Mg2GeO4 (Fd-3m) by r2SCAN+rVV10 => interband spacing to the next-higher band at the electron band edge 1.50 eV, minimum energy spacing between the highest and second-highest valence bands near the band edge 0.00 eV, minimum eigenvalue of the hole effective-mass tensor 2.50 m₀, highest hole effective mass in any crystal direction 2.50 m₀, energy separation between the VBM and the opposite-spin valence band edge 0.00 eV, splitting between the top two valence bands at the VBM 0.00 eV